DFT results

hydroxylated (-111) face of monoclinic-phase ZrO2 bearing 4.5 bridging OH groups per square nanometer, surface O atom (bonded to Zr, and to Zr of the adsorbate; 0.6 Å above the adsorbate-free surface's top heavy atom) beside the adsorbed product of the step O-H* + O-Zr(NMe2)3* → (O)2Zr(NMe2)2* + HNMe2 (earlier: Zr(NMe2)4 binds at O-H and loses NMe2 as HNMe2), adsorbed at a surface density of 0.75 × 10¹⁴ per cm² by r²SCAN on r²SCAN+rVV10 geometries (remark: the product may have lower forms) -> ground-state Bader charge of O -1.23 e, Bader charge of O with the core hole (hole charge included) -0.76 e
amorphous multicomponent oxide with In, Ga and Zn cations in a mole ratio of 2:3:1, In atom (bonded to 5 O at 2.10 to 2.16 Å), melt-quench model no. 6, without defects by HSE06 on r²SCAN geometries (remark: such values missed their lab check, which had only other elements; a learned potential made the glass) -> quadrupole coupling constant C_Q of ¹¹⁵In 122 MHz
zinc telluride, N_Te, charge state -1, free-carrier scattering neglected, defect concentration 1 × 10²⁰ cm⁻³ by PBEsol (partly with r²SCAN force constants) + T-matrix and Boltzmann transport (remark: the same calculation in r2SCAN missed its lab check on dopants that give free carriers; the defect's scattering is probably a little low) -> kL (T = 200 K) 19.9 W m-1 K-1, kL (T = 400 K) 10.9 W m-1 K-1, kL (T = 600 K) 7.01 W m-1 K-1
Cu impurity at the Sigma 3 (112) symmetric tilt boundary about [1-10] in bcc W, one solute per 0.74 nm² of boundary area by RPBE (remark: the same calculation in r2SCAN missed its lab check) -> E_seg at the most favorable segregation site, relative to a substitutional site in bulk W (negative if bound) -0.37 eV
gas-phase dissociative ionization e⁻ + LaPhCl2 → LaCl2⁺ + Ph + 2 e⁻ by ωB97M-V//ωB97X-D3(BJ) (remark: not checked against measurements) -> thermochemical threshold at 0 K 9.34 eV
trigonal lithium niobate, Gd_Nb, Δμi = 0 for all elements, relative to the elemental phases by r²SCAN with HSE06 band edges (remark: the guest's 4f shell is frozen; not checked against measurements) -> formation energy (EF = Eg/2) 1.61 eV, thermodynamically stable charge state at EF = E_VBM + Eg/2 -2 e
copper (#225), substitutional-interstitial Rh-N pair (Rh on the Cu site), periodic simulation cell of 108 sites by PBEsol on rescaled r²SCAN geometries (remark: not checked against measurements) -> binding energy (most stable structure identified, positive for attraction and negative for repulsion) 0.160 eV
ordered Hf0.5Zr0.5O2 (#7), (Y_Hf + C_O) complex, polar orthorhombic phase, Hf and Zr in alternate (001) planes, charge 0, spin 1/2, on the O site with 2 Hf and 2 Zr at a mean 2.19 Å, about C1 symmetry, nucleus: O with 2 Zr at 1.99 to 2.15 Å and 1 Y at 2.25 Å, 2.62 Å from the atom with the most spin by DFT-HSE06 (remark: this charge is never the stable one) -> oxygen-17 hyperfine interaction tensor eigenvalue closest to zero -12.0 MHz, ¹⁷O A-tensor eigenvalue of intermediate magnitude -12.2 MHz, ¹⁷O A-tensor eigenvalue of largest magnitude -27.8 MHz, core spin-polarisation contribution to A_iso(¹⁷O) 3.87 MHz
gas-phase dissociative ionization e⁻ + GeCl2(NMe2)2 → GeCl2(NMe2) + NMe2⁺ (rearranged) + 2 e⁻ by B2GP-PLYP-D3(BJ)//ωB97X-D3(BJ) (remark: not checked against measurements) -> thermochemical threshold at 0 K 8.80 eV
m-HfO2 (space group P21/c) with substitutional Al at 6.25% of cation sites and H at 3.12% of anion sites, fully relaxed, single Hf30Al2O62H2 SQS by r²SCAN+rVV10 (remark: not checked against measurements) -> shortest axis of the pseudocubic unit cell 5.097 Å, median of the three pseudocubic lattice parameters 5.139 Å, largest of the three pseudocubic cell lengths 5.256 Å
amorphous In-Zn oxide (In:Zn = 2:1), O atom (bonded to 3 In; 2.51 Å from the defect) at an O vacancy (charge +2; the missing O was bonded to 4 In and 1 Zn; nearest metals In at 2.3 Å, In at 2.3 Å, Zn at 2.4 Å, In at 2.4 Å and In at 2.5 Å) by DFT-r2SCAN (remark: not checked against measurements; a learned potential made the glass; without the cell's charged background, about 0.2 eV higher per unit of positive charge; with the core hole its sign may differ) -> initial-state ΔBE(O 1s) vs. the O mean in the defect-free film 0.28 eV, initial-state O 1s core-level binding energy shift relative to the same atom in the defect-free structure 0.15 eV
the gas-phase oxidative addition Ru(cymene) + HBr → RuH(cymene)Br, cymene: p-cymene by ωB97M-V//ωB97X-D3(BJ) (ωB97X-V for some structures) (remark: this method missed its lab check on activation energies; spin-contaminated) -> ΔH‡ (298 K, singlet path, vs. separated reactants) -20.0 kJ mol⁻¹
cadmium telluride (#216), fully relaxed (001)[110] shear deformation by DFT-r2SCAN -> interatomic distance of the most elongated Cd-Te neighbor pair at 17.5% applied shear strain 2.907 Å, interatomic distance of the most elongated Cd-Te neighbor pair at 21% applied shear strain 2.930 Å, interatomic distance of the most elongated Cd-Te neighbor pair at 24.5% applied shear strain 2.958 Å, interatomic distance of the most elongated Cd-Te neighbor pair at 28% applied shear strain 2.993 Å, interatomic distance of the most elongated Cd-Te neighbor pair at 31.5% applied shear strain 3.041 Å, interatomic distance of the most elongated Cd-Te neighbor pair at 33.7% applied shear strain 3.089 Å
HfSiO4 (I41/amd), Al on Si's site next to N on O's site, charge +1, spin 1/2, about C1 symmetry, nucleus: N with 1 O at 1.43 Å, 1 Al at 1.94 Å and 1 Hf at 2.15 Å, part of the defect and with the most spin by r²SCAN on HSE06 geometries (remark: this charge is never the stable one) -> quadrupolar coupling constant CQ for nitrogen-14 -7.72 MHz, atomic spin population (Voronoi partitioning) 0.813 electrons
gallium nitride, (V_Ga + Zn_Ga) complex, total magnetic moment 3 μB for q = -1 and 2 μB for q = -2 by DFT-HSE06 (remark: the spin is unsure; the pair isn't bound at some charges; such values missed their lab check) -> FWHM at 0 K of the luminescence from electron capture by a centre of charge -1 0.37 eV, spectral width of the emission at T = 0 K (h⁺ capture, initial q = -2) 0.33 eV
reaction of adsorbed Si3H8 with adsorbed Br to give adsorbed SiH3SiH2SiH2 and HBr on the Si-terminated hexagonal MoSi2(10-11) surface by harmonic transition-state theory on RPBE//rev-vdW-DF2 (remark: the surface itself rearranges) -> log10 of the forward rate constant in s⁻¹ at 200 °C, per site at unit coverages -6.8, log10 of the forward rate constant in s⁻¹ at 300 °C, per site at unit coverages -3.5, log10 of the forward rate constant in s⁻¹ at 400 °C, per site at unit coverages -1.1
SiO2 on (001)-oriented Si0.75Ge0.25 strained to match the silicon lattice, Si atom (bonded to 3 Si at 2.34 to 2.44 Å; 2.1 Å from the defect's centre; 4.9 Å into the Si0.75Ge0.25 from the interface) at a Ge vacancy (charge -2; 6.3 Å into the Si0.75Ge0.25 from the interface) in a stack by PBEsol ΔSCF on HSE06 geometries (remark: atoms' shifts narrowly missed their lab check; one small model of the interface; the alloy is an ordered stand-in; the frozen core made Si's shifts 12% too large in test molecules; not converged with the cell's size) -> ΔBE (Si 2p, same atom, with defect minus without) -0.98 eV, initial-state term of ΔEB(Si 2p) relative to the same atom in the defect-free model -0.75 eV
amorphous InGaZnO4 of low density (5.24 g/cm³), O atom (bonded to 2 In and 2 Zn; 3.05 Å from the defect) at an O vacancy with one H 2.8 Å away (charge -1; as H on metal; the missing O was bonded to 2 Ga and 2 Zn; the metals nearest to the vacant site are Ga at 1.5 Å, Ga at 1.6 Å, Zn at 2.5 Å, Zn at 2.8 Å and Ga at 3.6 Å) by HSE06 on r²SCAN geometries (remark: such values missed their lab check; a learned potential made the glass; metals trap two of the electrons, and in HSE06 such forms are almost never as stable as charge +1) -> nuclear quadrupole coupling constant C_Q of ¹⁷O 6.58 MHz
product-side complex on the gas-phase ligand-exchange pathway from BHBr2 + AlH3 to BH2Br + AlH2Br, S = 0 by ωB97M-V//ωB97X-D3(BJ) (remark: not checked against measurements) -> relative enthalpy at 298 K (vs. separated reactants) -227.4 kJ mol⁻¹
low-cristobalite SiO2(101) carrying 4.9 single silanol (≡Si–OH) sites per nm², etch step (*O)SiF2(CH3) + HCl(g) → *OH + SiClF2(CH3)(g) (HCl breaking the last Si-O back bond), supercell cross-section 1.63 nm² by transition-state theory on rev-vdW-DF2//r²SCAN+rVV10 (remark: r2SCAN+rVV10 missed its lab check on barriers) -> log10 of the reaction rate per free site in s⁻¹ from the gas phase at 1 Torr and 25 °C -14.2, log10 of the reaction rate per free site in s⁻¹ from the gas phase at 1 Torr and 250 °C -7.3, log10 of the reaction rate per free site in s⁻¹ from the gas phase at 1 Torr and 600 °C -3.6, log10 of the rate constant in s⁻¹ for passage from the adsorbed state through the TS at 25 °C -9.1, log10 of the rate constant in s⁻¹ for passage from the adsorbed state through the TS at 250 °C -0.3, log10 of the rate constant in s⁻¹ for passage from the adsorbed state through the TS at 600 °C 4.4
amorphous Ga-Zn oxide (Ga:Zn = 5:1), O atom (bonded to 1 Ga and 2 Zn; 2.65 Å from the defect) at interstitial H (charge -1; as H on metal; nearest metals Zn at 1.6 Å, Ga at 1.7 Å, Ga at 3.0 Å, Ga at 3.1 Å and Ga at 3.6 Å) by DFT-r2SCAN (remark: not checked against measurements; a learned potential made the glass; usually not the lowest form at this charge; without the cell's charged background, about 0.2 eV higher per unit of positive charge; with the core hole its sign may differ) -> initial-state ΔBE(O 1s) vs. the O mean in the defect-free film -0.77 eV, initial-state O 1s core-level binding energy shift relative to the same atom in the defect-free structure -0.19 eV
SiC (P63mc), Ta on Si's site at the Si core of the basal 90° Shockley partial, 4H polytype, Burgers vector 1/3⟨1-100⟩, line along ⟨11-20⟩, glide plane (0001), core structure: glide set, with the double-period reconstruction, one defect per 12.3 Å of line by DFT-r2SCAN -> nearest-neighbor distance of Ta in bulk, q = +1 2.02 Å, Löwdin partial charge of Ta in the bulk for the +1 charge state 1.27 e
Co diffusion along the (10-13)[1-210] symmetric tilt grain boundary in hcp Ru by DFT-PBEsol (remark: the same calculation in r2SCAN missed its lab check) -> activation energy for diffusion along [1-210] (including any defect formation energy) 3.31 eV, activation energy for diffusion along [30-3-2] (including any defect formation energy) 5.02 eV, activation energy difference relative to bulk diffusion, along the easiest direction -1.88 eV, Ea,gb(min) − Ea,bulk + ΔE_seg -2.16 eV
Ca/Si co-doped rocksalt Al0.75Sc0.25N with 4.17% Ca and 4.17% Si on the cation sites, fully relaxed, single Al32Sc12Si2Ca2N48 SQS by r²SCAN+rVV10 -> CN_eff(Si) 5.9, mean bond length of silicon atoms 1.973 Å, CN_eff(N) 5.7, mean bond length of nitrogen atoms 2.079 Å
AlN(10-10), with one NH2 on each top Al and one H on each top N, reaction N-H* + N-Al(NH2)2* → (N)2Al(NH2)* + NH3 (condensation; following N-H* + AlMe3 → N-AlMe2* + CH4 and then N-AlMe2* + NH3 → N-AlMe(NH2)* + CH4 and then N-AlMe(NH2)* + NH3 → N-Al(NH2)2* + CH4; the grafted Al is bonded to one N and one NH2 of the surface), 0.93 nm² cell by r²SCAN+rVV10 -> zero-point correction to the activation barrier -0.10 eV
a Si vacancy with added 3 H near the interface of Si3N4 on Si(001), 3.8 Å into the Si from interface 1 by HISS (remark: one site in one model; the defect moves or rebonds away from this site; includes a wider rearrangement of the stack; the carrier is trapped on other atoms nearby; not checked against measurements) -> passivation energy relative to H2 molecules (negative if exothermic) with the Fermi level at Si midgap -2.22 eV
TiO2(101) (anatase, clean surface), ordered monolayer of the sulfonic acid C10H5F17O3S (R-SO3H → RSO3* + H*, R = 1H,1H,2H,2H-perfluorodecyl, H* on a surface anion), molecular coverage 2.07 nm⁻², 2 per periodic cell by rev-vdW-DF2 (remark: not checked against measurements) -> ΔE_rxn per molecule (vs uncoated surface + gas, negative if favourable) -2.38 eV, areal reaction energy ΔE/A (uncoated surface and gas as reference, ΔE < 0 favorable) -4.9 eV/nm²
α-alumina, (O_i + La_Al) complex, charge +1, spin 1/2, about C1 symmetry, nucleus: La with 11 O at 2.12 to 3.04 Å, part of the defect, 2.56 Å from the atom with the most spin by PBEsol on HSE06 geometries (remark: the isotropic part lacks core polarization) -> ¹³⁹La isotropic hyperfine coupling constant -16.4 MHz, lanthanum-139 axial hyperfine parameter b (with A∥ = a + 2b) -2.29 MHz
Mg/Mo co-doped rocksalt AlN with 37.5% Mg and 12.5% Mo on the cation sites, fully relaxed, single Al24Mg18Mo6N48 SQS by HSE06 on r²SCAN+rVV10 geometries (remark: the same calculation in r2SCAN+rVV10 missed its lab check; an electronic state is unsure; a structure has almost no gap, so the k-mesh may be too coarse) -> E − Ewz 11.4 meV per formula unit
pre-reactive complex for gas-phase ligand exchange between SiH2Br2 and AlH3 to form SiH3Br and AlH2Br, S = 0 by PW6B95-D3(BJ)//ωB97X-D3(BJ) (remark: not checked against measurements) -> relative enthalpy at 298 K (vs. separated reactants) -38.1 kJ mol⁻¹
In at the coincidence interface of Mo(110) with N-terminated TiN(111), one solute atom per 0.98 nm², matched at 14:13 surface cells, rotated by 0.8°, TiN strained by 0.2% and -2.7% by DFT-PBEsol (remark: the same calculation in r2SCAN missed its lab check; an idealized interface, with no sites tried inside the TiN; the fracture surfaces are metastable) -> change in ideal work of separation per segregant atom, Rice-Wang thermodynamic model, segregant on the Mo fracture surface (negative if embrittling) -2.19 eV
(110) face of bare tantalum, ordered monolayer of the phosphonic acid C6H6F9O3P (R-PO(OH)2 → RPO3H* + ½ H2, R = 1H,1H,2H,2H-perfluorohexyl) by r²SCAN+rVV10 on rev-vdW-DF2 geometries (remark: this kind of calculation missed its lab check) -> grafting density σ with minimum energy per molecule (σ = 2.61, 3.26 or 3.72) 3.26 molecules/nm²